DFT results

We ran TASK on r2SCAN+rVV10 geometries on a polar tetragonal (P4mm) PbZr<sub>0.5</sub>Ti<sub>0.5</sub>O<sub>3</sub>(001) slab between the (001) faces of two short-circuited gold electrodes (17 cation monolayers, terminated by (Zr,Ti)O<sub>2</sub> planes, ordered alloy, strained fcc Au fitted to the film, sharp single-domain model) (remark: the same calculation in HSE06 missed its lab check; sensitive to the k-mesh) and found that its electron barrier (interface that the polarization points away from) is 2.39 eV, its electron barrier (interface that the polarization points toward) is 0.99 eV, its hole barrier (interface that the polarization points away from) is 1.03 eV and its hole barrier (interface that the polarization points toward) is 2.43 eV. We ran harmonic transition-state theory on RPBE//rev-vdW-DF2 on the reaction Ru(dmbd)(CO)3* → Ru(CO)3* + dmbd* on Al-terminated RuAl(100) precovered with 16.1 H per nm² (1.61 nm² cell, dmbd: 2,3-dimethylbutadiene) (remark: DFT didn't follow the whole path; may be too fast, as any rise to the separated fragments isn't counted) and found that its log10 of the forward rate constant in s⁻¹ (200 °C) is 9.5, its log10 of the forward rate constant in s⁻¹ (300 °C) is 10.0, its log10 of the forward rate constant in s⁻¹ (400 °C) is 10.4 and its log10 of the reaction probability per collision from the gas (300 °C, if the layer doesn't block it) is -8.6. When Ti on Hf's site next to Zr on Hf's site in HfO2 in Pca21 (charge -2, spin 1, about C1 symmetry) is calculated with r2SCAN on HSE06 geometries (remark: the electron may be partly the host's own), the net spin on all the Hf atoms is 0.14 electrons, the net spin on all the O atoms is 0.27 electrons, the net spin on all the Ti atoms is 1.57 electrons and the net spin on all the Zr atoms is 0.02 electrons. We ran r2SCAN meta-GGA on an O atom (bonded to 1 In and 3 Zn; 2.85 Å from the defect) at an O vacancy with one H 3.7 Å away (charge -1; as H on metal; the missing O was bonded to 1 Ga and 3 Zn; the metals nearest to the vacant site are Ga at 1.3 Å, Ga at 1.7 Å, Zn at 2.3 Å, Zn at 3.3 Å and Zn at 3.4 Å) in amorphous In-Ga-Zn oxide (In:Ga:Zn = 1:3:6) (remark: such values missed their lab check; a learned potential made the glass; metals trap two of the electrons, and in HSE06 such forms are almost never as stable as charge +1) and found that its quadrupole coupling C_Q of ¹⁷O is -2.27 MHz and its field-gradient asymmetry η is 0.79. We ran ωB97X-D3(BJ) on the vapor-phase abstraction reaction of (ethylbenzene)(1,3-butadiene)ruthenium with O to Ru(cyclo[C(CH<sub>2</sub>CH<sub>2</sub>)CHCHCHCHCH])(CH<sub>2</sub>CHCHCH<sub>2</sub>) + OH (PhEt: ethylbenzene) and found that its reaction entropy at 298 K and 1 bar is 27.6 J/(mol K) and its zero-point contribution to the reaction enthalpy is -17.0 kJ/mol. We ran rev-vdW-DF2 on the elementary step SiIOCH<sub>3</sub>* → SiOCH<sub>3</sub>* + I* on the Si-terminated ZrSi<sub>2</sub>(021) surface, axes c < a < b (remark: this method missed its lab check) and found that its activation barrier from the adsorbed reactant is 0.18 eV. When a Zn atom (neighbours O at 1.87, 1.94, 1.95 and 2.41 Å; nearest metal Zn at 2.58 Å; 2.34 Å from the defect) at an O vacancy (charge +2; the missing O was bonded to 1 In and 3 Zn; nearest metals Zn at 2.2 Å, In at 2.3 Å, Zn at 2.3 Å, Zn at 2.5 Å and Zn at 3.3 Å) in amorphous In-Zn oxide (In:Zn = 1:5) is calculated with HSE06 ΔSCF on r2SCAN geometries (remark: not checked against measurements; a learned potential made the glass; without the cell's charged background, about 0.2 eV higher per unit of positive charge), the core-level Zn 2p binding-energy shift (relative to its element's mean in the defect-free film) is 0.55 eV. We ran HISS on interstitial H in amorphous Sn-Zn oxide (Sn:Zn = 2:1) (12 sampled sites that can trap electrons, Fermi level at the conduction band minimum) (remark: a learned potential made the glass; not checked against measurements) and found that its share of sites whose stable charge is +1 is 83 % and its share of sites whose stable charge is -1 is 17 %. When the reaction Cd* + CO(g) → Cd(CO)* at a top Cd atom (originally bonded to 7 F) on CdF2(111) (1.50 nm² cell) is calculated with rev-vdW-DF2//r2SCAN+rVV10 (remark: not checked against measurements), the reaction energy of the ligand's uptake is -0.32 eV. When Cd on Al's site in Al2SbAs in P-4m2 (an ordered alloy) is calculated with DD-RSH-CAM (remark: a further charge may be stable; this method missed its lab check), the highest stable charge is 0.00 e and the lowest stable charge is -1 e. We ran ωB97X-D3(BJ) on the product complex of the gas-phase ligand exchange SnH2(CH3)2 + AlH3 → SnH3(CH3) + AlH2(CH3) (singlet) and found that its entropy at 298 K and 1 bar relative to the separated reactants is -127.0 J/(mol K), its Sn-Al distance (additional bond between the two reactants) is 3.11 Å, its Sn-Al Mayer bond order (additional bond between the two reactants) is 0.20 and its total Hirshfeld charge on the first reactant's atoms is 0.05 e. When the transfer of one oxygen atom from adsorbed MoOBr to the Mo/N-terminated β-Mo<sub>2</sub>N(001) surface to leave adsorbed MoBr is calculated with optB88-vdW//rev-vdW-DF2 (remark: this method puts whole depositions too far uphill), the reaction energy (each species adsorbed separately) is 1.24 eV. When the elementary step RuF5* → RuF4* + F* on O-covered Ru(0001) with 9.8 preadsorbed O atoms per nm² (A = 1.02 nm²) is calculated with optB88-vdW//rev-vdW-DF2 (remark: the same calculation in rev-vdW-DF2 missed its lab check on clean surfaces' barriers; it binds differently on the clean surface), the energy of the transition state less that on the clean surface, both relative to the gas is 2.94 eV. When an O atom (bonded to 2 In and 2 Ga; 3.22 Å from the defect) at an O vacancy holding two H (charge 0; as two H on metals; the missing O was bonded to 1 In and 2 Ga; nearest metals Ga at 2.1 Å, In at 2.1 Å, Ga at 2.4 Å, Ga at 3.2 Å and In at 3.7 Å) in amorphous In-Ga-Zn-O (In:Ga:Zn = 3:2:1) is calculated with HSE06 on r2SCAN geometries (remark: such values missed their lab check; a learned potential made the glass), the quadrupole coupling C_Q of ¹⁷O is 3.65 MHz. When the splitting of surface-bound MoBr<sub>4</sub> into adsorbed MoBr<sub>3</sub> and one bromine adatom on the silicon-terminated (110) face of Mo<sub>3</sub>Si precovered with 7.4 chlorine atoms per square nanometer (slab cell with a surface area of 1.35 nm²) is calculated with RPBE//rev-vdW-DF2 (remark: the layer rearranges into a higher form than its reference, and a lower one may exist; the reactant is unbound in this method, so this means little), the activation barrier from the adsorbed reactant is 0.21 eV. We ran transition-state theory on rev-vdW-DF2 with r2SCAN+rVV10's prefactor on a single Au adatom on clean InP(110) (remark: the same calculation in r2SCAN+rVV10 missed its lab check on barriers) and found that its rate per path of hopping in the easiest direction (25 °C) is 1.3e+10 s⁻¹ and its rate per path of hopping in the easiest direction (100 °C) is 3.3e+10 s⁻¹. When the reaction 9 Mo2N(s) + (CH3)3CNH2(g) → 4 Mo2C(s) + 10 MoN(s) + 11/2 H2(g) is calculated with r2SCAN+rVV10//rev-vdW-DF2 (remark: not checked against measurements), the electronic reaction energy is -0.79 eV, the reaction free energy with each gas at 1 bar (200 °C) is -3.88 eV, the reaction free energy with each gas at 1 bar (300 °C) is -4.26 eV and the reaction free energy with each gas at 1 bar (400 °C) is -4.65 eV. We ran DD-r2SCAN on the Al–Ga complex (Al<sub>Si</sub>–Ga<sub>Si</sub>) in low quartz (silicon dioxide) (most stable configuration of each charge state) (remark: the pair may not be bound; not checked against measurements) and found that its relaxation volume (charge -2, Fermi level at the valence band top) is 16.1 Å³, its relaxation volume (charge -2, Fermi level at the conduction band bottom) is -25.3 Å³, its slope of the formation energy with tensile biaxial strain in the (001) plane (charge -2, Fermi level at the valence band top) is -82 meV/%, its slope of the formation energy with tensile strain under uniaxial stress along [100] (charge -2, Fermi level at the valence band top, minimum over orientations) is -49 meV/% and its slope of the formation energy with tensile strain under uniaxial stress along [100] (charge -2, Fermi level at the valence band top, maximum over orientations) is -24 meV/%. When cobalt interfacial diffusion at the coincidence-lattice interface of Cu(111) against Si<sub>3</sub>N<sub>4</sub>(0001) in its β phase (lattices matched 9:1 by surface cells, in-plane rotation 0°, Si<sub>3</sub>N<sub>4</sub> lattice strained to fit by -0.3% and -0.3%) is calculated with r2SCAN meta-GGA (remark: this method missed its lab check; an idealized interface), the segregation energy from its most stable site in bulk Cu (negative if bound) is -0.25 eV. When the C–Ga complex (C<sub>Al</sub>–Ga<sub>Al</sub>) in α-aluminium oxide (charge 0, spin 1/2, about C1 symmetry, nucleus: O with 1 C at 1.39 Å and 3 Al at 1.97 to 2.18 Å, 1.39 Å from the atom with the most spin) is calculated with HSE06 hybrid DFT (remark: this charge is never the stable one), the net p spin on the atom (in its PAW sphere) is 0.041 electrons. We ran HSE06 hybrid DFT on a Pb-on-Zn substitution (Pb<sub>Zn</sub>) in zinc(II) selenide (most stable configuration of each charge state) (remark: not checked against measurements) and found that its relaxation volume (charge +1, Fermi level at the valence band top) is 24.5 Å³, its relaxation volume (charge +1, Fermi level at the conduction band bottom) is 36.1 Å³, its slope of the formation energy with tensile biaxial strain in the (001) plane (charge +1, Fermi level at the valence band top) is -81 meV/% and its slope of the formation energy with tensile strain under uniaxial stress along [110] (charge +1, Fermi level at the valence band top) is -40 meV/%. We ran r2SCAN meta-GGA on an O atom (bonded to 2 In, 1 Ga and 1 Zn; 2.74 Å from the defect) at interstitial H (charge -1; as H on metal; nearest metals Ga at 1.8 Å, In at 1.9 Å, Ga at 2.6 Å, In at 2.8 Å and Zn at 3.5 Å) in amorphous InGaZnO<sub>4</sub> cooled from the melt at 3 K/ps (remark: not checked against measurements; a learned potential made the glass; usually not the lowest form at this charge; includes a lasting rearrangement of the glass; without the cell's charged background, about 0.2 eV higher per unit of positive charge; with the core hole its sign may differ) and found that its initial-state O 1s binding-energy shift (relative to its element's mean in the defect-free film) is 0.20 eV and its initial-state O 1s binding-energy shift (relative to the same atom without the defect) is 0.05 eV. We ran ωB97M-V//ωB97X-D3(BJ) on the gas-phase dissociation SiH2(SMe)⁺ → SiH2 + SMe⁺ (rearranged) (remark: not checked against measurements) and found that its dissociation energy at 0 K is 3.60 eV. When outward diffusion of N at the Al/Ni-terminated NiAl(110) surface (the most weakly bound atom of an adsorbed layer of 5.7 N atoms/nm² (4 per cell), with the others left on the surface, from its most stable site up to 2.15 Å deep to that on the surface) is calculated with r2SCAN+rVV10 on rescaled rev-vdW-DF2 geometries (remark: not checked against measurements), the overall barrier (without zero-point energy) is 0.97 eV.